DFT results

germanium monosulfide (GeS), free-standing 2D crystal
functional: PBE
electron affinity: 3.34 eV